Simulation summary

Compound  Space group  Case  Functional  Remark  E_surf [J/m2]
NaLi7I8  Fm-3m  (100) surface  r2SCAN meta-GGA  -  0.12
L12-ordered Mn3Ir(221) surface  -  -  r2SCAN meta-GGA  -  2.11
NdNiSb  F-43m  (210) surface, no spin  r2SCAN meta-GGA  -  1.24
Sb2Te3(0001) surface  R-3m  -  r²SCAN+rVV10  -  0.16
Pd2Te(011) surface  Pnma  -  r2SCAN meta-GGA  -  0.46
CuPt-type Ga2SbAs(11-26) surface  -  -  r²SCAN+rVV10  -  0.77
CrThS3  Pnma  (101) surface  r²SCAN+rVV10  may be polar  1.15
Ag2CuSO3F4(101) surface  P1  -  r2SCAN meta-GGA  -  0.27
Ni2GaAs  Pmn21  (101) surface, no spin  r2SCAN meta-GGA  -  1.19
SrCaFeNbO6  Cc  (100) surface  r2SCAN meta-GGA  -  1.26
Sc6CoSb2  P-62m  (11-20) surface, no spin  GGA-PBEsol  -  1.17
La3Ni2O7(111) surface  Cmcm  -  r2SCAN meta-GGA  -  1.24
TiCrAs  P-62m  (0001) surface, no spin  GGA-PBEsol  -  2.54
Ba4Au2BiSb(101) surface  P4/mmm  -  r²SCAN+rVV10  -  0.56
Zr2Nb2C3(201) surface  C2/m  -  r2SCAN meta-GGA  -  2.36
InHf2TaO8  I-42m  (001) surface  r2SCAN meta-GGA  -  1.04
LaCoB4(001) surface  Pbam  -  r2SCAN meta-GGA  -  1.62
LuCr2Ga4(001) surface  I4/mmm  -  GGA-PBEsol  -  1.50
TlMgGaF6(101) surface  Imma  -  r2SCAN meta-GGA  may be polar  0.64
Ba3Ti6Ta2O21(10-11) surface  P63/mcm  -  r2SCAN meta-GGA  -  0.89
Nb6BiSb  F4132  (100) surface  r2SCAN meta-GGA  -  2.01
Ni3Ga2As(11-21) surface  P-6m2  NSP calculation  r2SCAN meta-GGA  -  1.39
As2Te3(120) surface  P21/c  -  r²SCAN+D4  -  0.30
beta-CoAl(111) surface  -  -  r2SCAN meta-GGA  -  2.61